Computed values

crystal  space group  system  functional  result
rhombohedral Co6 Nb1 Ta6 (10-11)  R-3m  12.6 Å film  PBEsol  work function 4.35 eV
monoclinic Ge6 S3 Se1 Te2  Pm  -  HSEsol  calculated widest gap near the Fermi level 0.812 eV; calculated gap between filled and empty levels 0.812 eV